First-principles data

| Compound | System | Theory | Remark | Δ<sub>r</sub>H(298 K) [eV] |
|---|---|---|---|---|
| the reaction 7/3 Al(CH3)3(g) + TiF4(g) → TiAl(s) + 4/3 AlF3(g) + 7/2 C2H6(g) | - | ωB97M-V with measured sublimation enthalpies and rev-vdW-DF2's formation energy of the solid | this method missed its lab check | -2.55 |
| the reaction MoO2I2(g) + 3 H2(g) → Mo(s) + 2 H2O(g) + 2 HI(g) | - | CCSD(T) with measured sublimation enthalpies | - | -0.52 |
| reaction 2 Ru(acac)2(CO)2(g) + 9 SiH2Cl2(g) → Ru2Si3(s) + 6 SiCl2(g) + 6 C2H2(g) + 12 CO(g) + 14 H2(g) + 6 HCl(g) | acac: acetylacetonate | ωB97M(2) with measured sublimation enthalpies and rev-vdW-DF2's formation energy of the solid | the same calculation in ωB97M-V missed its lab check | 34.76 |
| reaction NbCp(CO)4(g) + 2 SiCl4(g) + 29/6 H2(g) → NbSi2(s) + 5/3 CH3CCH(g) + 4 CO(g) + 8 HCl(g) | - | ωB97M-V with measured sublimation enthalpies and rev-vdW-DF2's formation energy of the solid | this method missed its lab check | 8.21 |
| reaction TaF<sub>5</sub>(g) + 13/4 SiH<sub>3</sub>CH<sub>3</sub>(g) → TaSi<sub>2</sub>(s) + 5/4 SiF<sub>4</sub>(g) + 13/4 H<sub>2</sub>(g) + 13/4 CH<sub>4</sub>(g) | - | ωB97M-V with measured sublimation enthalpies and rev-vdW-DF2's formation energy of the solid | this method missed its lab check | -4.03 |
| the reaction Pt(acac)2(g) + SiH3CH3(g) → PtSi(s) + 2 CH3C(O)CHCCH2(g) + HCHO(g) + 2 H2(g) + H2O(g) | acac: acetylacetonate | ωB97M-V with measured sublimation enthalpies and rev-vdW-DF2's formation energy of the solid | this method missed its lab check | 2.06 |
| reaction Ni(iPr-dad)2(g) + 2 SiH3CH3(g) → NiSi2(s) + iPr-dad(g) + 5/3 CH3CHCH2(g) + CH2CCH2(g) + 2 HCN(g) + 6 H2(g) | iPr-dad: 1,4-diisopropyl-1,4-diazabutadiene | ωB97M(2) with measured sublimation enthalpies and rev-vdW-DF2's formation energy of the solid | the same calculation in ωB97M-V missed its lab check | 5.31 |
| reaction Ru(acac)2(CO)2(g) + 6 NH3(g) → Ru(s) + 6 HCN(g) + 6 CO(g) + 13 H2(g) | acac: acetylacetonate | ωB97M-V with measured sublimation enthalpies | this method missed its lab check | 16.28 |
| reaction 3 Mo(C6H6)2(g) + 6 SiH2Cl2(g) → Mo3Si(s) + 6 C6H6(g) + SiCl4(g) + 4 SiCl2(g) + 6 H2(g) | - | CCSD(T) with measured sublimation enthalpies and rev-vdW-DF2's formation energy of the solid | - | -0.25 |
| reaction Ni(CH2CHCH2)Cp(g) + 1/2 Si2H6(g) → NiSi(s) + 8/5 CpH(g) + 17/10 H2(g) | - | CCSD(T) with measured sublimation enthalpies and rev-vdW-DF2's formation energy of the solid | - | -1.22 |
| reaction Mo(C<sub>6</sub>H<sub>6</sub>)<sub>2</sub>(g) + 2/3 Si<sub>3</sub>H<sub>8</sub>(g) → MoSi<sub>2</sub>(s) + 2 C<sub>6</sub>H<sub>6</sub>(g) + 8/3 H<sub>2</sub>(g), per Mo(C<sub>6</sub>H<sub>6</sub>)<sub>2</sub> consumed | - | CCSD(T) with measured sublimation enthalpies and rev-vdW-DF2's formation energy of the solid | - | -3.80 |
| reaction Co(iPr-dad)2(g) + 2 SiH2I2(g) → CoSi2(s) + 3 CH3CCH(g) + 2 CH3CN(g) + 1/2 C2H4(g) + 2 HCN(g) + 5 H2(g) + 4 HI(g) | iPr-dad: 1,4-diisopropyl-1,4-diazabutadiene | ωB97M(2) with measured sublimation enthalpies and rev-vdW-DF2's formation energy of the solid | the same calculation in ωB97M-V missed its lab check | 11.60 |